Cu segregated at the Σ3 (112)[1-10] symmetric tilt grain boundary in fcc Ir (one solute atom per 0.72 nm²) was studied in r²SCAN (remark: this method missed its lab check), where its E_seg at the most favorable segregation site, relative to a substitutional site in bulk Ir (negative if bound) equals -0.22 eV.